Task: estimate the HSE06, of the electrons alone, at long wavelengths result for Mg3Be2N3F [P2_1/m, No. 11].
Answer: Δn 0.022 and refraction index 1.966

Q: What does r²SCAN+U give for CuBe2AlO4 [P-3m1, No. 164]?
A: The ion-clamped dielectric constant is 4.10, the minimum optical vibrational frequency is 124 cm-1, the frequency of the highest optical mode at the Γ point (LO–TO splitting included) is 1029 cm-1 and the width of the negative-permittivity region between 770 and 1250 cm⁻¹ is 94 cm-1.

Q: What does r²SCAN give for HfMnCo2 [Fm-3m, No. 225]?
A: The density is 10.62 g/cm³, the E_hull (compound itself excluded from the hull) is -32 meV per atom, the cohesive energy is 5.11 eV per atom and the N(EF) is 0.38 per eV per atom.

Q: What does r²SCAN give for Te8S [C2, No. 5] (temperature: 600, phases: crystal)?
A: The mean atomic volume of the crystalline phase from first-principles MD at 600 K is 38.09 Å^3/atom.

Q: What does r²SCAN+rVV10 give for MgHgSeS [R3m, No. 160]?
A: The enthalpy of formation is -0.9 eV per atom.

Q: What does r²SCAN+U give for layered LiCrO2?
A: The shear modulus is 87 GPa and the Young's modulus is 216 GPa.

Task: estimate the HSE result for LiAl2NbN4 [P21].
Answer: theoretical band-gap energy 3.2 eV

Q: What does r²SCAN give for the (3 0 1) face of Mo4ReSi3 [I4/mcm, No. 140]?
A: The work function Φ is 4.6 eV.

Q: What does r²SCAN+rVV10 give for AgScTe2 [R-3m]?
A: The shear modulus is 20 GPa and the Young's modulus is 53 GPa.

Q: What does G₀W₀@r²SCAN give for Sn4SbTe7 [P-3m1, No. 164]?
A: The inelastic lifetime τ of 2 eV electrons in the G0W0 approximation is 14.3 fs, the G0W0 electron inelastic scattering length at 2 eV is 4.5 nm, the G0W0 electron inelastic scattering length at 5 eV is 1.5 nm, the G0W0 quasiparticle lifetime of holes 2 eV below the Fermi level is 5.5 fs and the hot-hole inelastic mean free path λh at 2 eV from one-shot GW is 3.6 nm.

Q: What does r²SCAN give for CsPd2P2 [I4/mmm]?
A: The enthalpy of formation is -0.5 eV per atom.

Task: estimate the r²SCAN result for In8Sn2O15 [C2/c, No. 15].
Answer: electron mean free path–resistivity product λρ_0 40.9 10⁻¹⁶ Ω m², ρλ along the best axis 35.7 10⁻¹⁶ Ω m², resistivity × electron MFP, worst axis 53.7 10⁻¹⁶ Ω m² and transport spin polarization (negative if minority spins dominate) 0.00 %

Q: What does r²SCAN give for SrCo2Al9 [Cmc2_1, No. 36]?
A: The net magnetic moment μ is 0.0 Bohr magnetons per atom.

Task: estimate the r²SCAN+U result for CeVO4 [I4_1/amd, No. 141].
Answer: largest atomic magnetic moment 0.89 Bohr magnetons, saturation magnetisation μ_0M_s 0.00 T and energy of the lowest non-ferromagnetic order relative to the ferromagnetic state -35 meV per magnetic atom

Task: estimate the GGA-PBEsol result for Mg2InO2(BO3) [P2/m].
Answer: net magnetic moment μ 0.0 Bohr magnetons per atom

Task: estimate the r²SCAN result for Li4Al2Ti5Nb4O25 [P1] (no spin).
Answer: enthalpy of formation -3.0 eV per atom

Task: estimate the LDA against the same mixture relaxed again result for HgGa2O4 [Fd-3m] (compare: mixture).
Answer: energy above the competing phase assemblage in the local-density approximation 20 meV per atom

Task: estimate the r²SCAN+U result for BiNiO4 [I4_1md, No. 109].
Answer: Λ50 (r2SCAN+U phonon BTE, 300 K) 35.9 nm and 4-phonon to total scattering rate ratio τ_4ph⁻¹/τ_tot⁻¹ for heat-carrying modes (phonon BTE, r2SCAN+U, 300 K) 6.0 %

Task: estimate the r²SCAN result for InGaTeSe4 [Cc, No. 9].
Answer: net magnetic moment μ 0.0 Bohr magnetons per atom

Task: estimate the r²SCAN result for Ba3TeO6 [I4/m, No. 87].
Answer: net magnetic moment μ 0.0 Bohr magnetons per atom

Task: estimate the r²SCAN result for CuTiON [R3m].
Answer: cell volume per atom 11 Å^3/atom

Q: What does r²SCAN+U give for Ni4TaNb4Sb3O24 [P1, No. 1]?
A: The net magnetic moment μ is 0.0 Bohr magnetons per atom.

Task: estimate the r²SCAN result for CoAl5Te3O18 [Cmm2].
Answer: shear modulus 145 GPa and Young's modulus 359 GPa

Q: What does r²SCAN give for the (3 1 0) face of CaAuSn [F-43m, No. 216]?
A: The surface energy γ is 0.8 J/m².

Q: What does r²SCAN+U give for AlV3O6F2 [Pmmn, No. 59] (remark: the magnetic order is undecided)?
A: The largest atomic magnetic moment is 1.44 Bohr magnetons, the saturation magnetisation μ_0M_s is 0.39 T and the energy of the lowest non-ferromagnetic order relative to the ferromagnetic state is 0.0 meV per magnetic atom.

Task: estimate the the Bethe-Salpeter equation (on r²SCAN's bands) result for HfTi3O8 [Cm] (gap: G0W0).
Answer: BSE binding energy of the lowest singlet exciton 0.449 eV, energy separation from S1 to the first bright excitonic state 0.000 meV, offset above S1 of the lowest singlet exciton that is not optically dark 0.000 meV, first bright exciton's total oscillator strength 1.50 per nm³, polarization-maximized oscillator strength of the lowest bright excitonic transition 4.5 per nm³ and exciton singlet–triplet splitting 32.6 meV

Q: What does a thermal average over PBEsol's bands (fitted to HSE06's, with spin-orbit coupling) give for chalcopyrite CuGaS2 [I-42d] (carriers: both)?
A: The hole conductivity effective mass (HSE06 bands) is 0.883 m₀.

Task: estimate the r²SCAN+rVV10 result for Si3BC3P [R3m].
Answer: bulk modulus 209 GPa

Q: What does r²SCAN+rVV10 give for the (1 0 2) face of AsOCl [P2_12_12_1, No. 19]?
A: The surface energy γ is 0.2 J/m².

Q: What does r²SCAN+rVV10 give for the (0 0 1) face of ThSn2N [P4/nmm, No. 129] (differently terminated)?
A: The surface energy γ is 1.0 J/m².

Task: estimate the r²SCAN result for the (2 0 1) face of Li2ZnAl2(CN2)5 [C222, No. 21] (remark: may be polar).
Answer: surface energy γ 0.8 J/m²

Task: estimate the r²SCAN+U, with HSE06's ε∞ result for Na3CaFe2(PO4)3 [C2/c, No. 15].
Answer: total (electronic + ionic) dielectric constant 10